First-principles data

Task: estimate the DFT (r2SCAN) result for Mg3Zn3S4Te2 (P3m1).
Answer: lattice constant a 4.064 angstrom, lattice parameter c 20.32 angstrom, volumetric mass density 3.729 g/cm³ and avg. NN distance rNN 2.442 angstrom

Q: What does DFT (r2SCAN) give for AlB3N4 (P-43m) (at 4 GPa)?
A: The lattice constant a is 3.808 angstrom, the volumetric mass density is 3.471 g/cm³, the avg. NN distance rNN is 1.632 angstrom, the shortest B–neighbor distance in the first coordination shell is 1.613 angstrom, the maximum first-shell bond length around boron is 1.613 angstrom and the dilatation ΔV/V is -1.203 %.

Q: What does DFT (r2SCAN) give for Al5P2Sb3 (I-4m2)?
A: The lattice constant a is 4.166 angstrom, the lattice parameter c is 29.47 angstrom, the volumetric mass density is 3.649 g/cm³ and the avg. NN distance rNN is 2.518 angstrom.

As measured, unstrained NbSe2 (CdI2 type, P-3m1) has a = 3.53, c = 6.29 Å (listed with 1050 C). As measured, unstrained NbSe2 (hexagonal, P63/mmc) has a density of 6.3 g/cm³ (298 K).
Q: What does rVV10 give for 1T-NbSe2 (+0.75% uniaxial strain parallel to [1-100])?
A: The lattice constant a is 3.543 angstrom, the lattice parameter c is 6.313 angstrom, the volumetric mass density is 6.098 g/cm³, the avg. NN distance rNN is 2.641 angstrom, the shortest Se–neighbor distance in the first coordination shell is 2.641 angstrom and the maximum first-shell bond length around selenium is 2.644 angstrom.